With HSE12, we obtain for the (11-20) surface of Ir3Si2 (space group P-3m1) (6.0 Å film) a calculated VBM–CBM gap of 0.00 eV.

With TM, we obtain for L12 TiAl3 (space group Pm-3m) a DOS near E_F (about ±0.4 eV) of 0.548 states/eV per atom.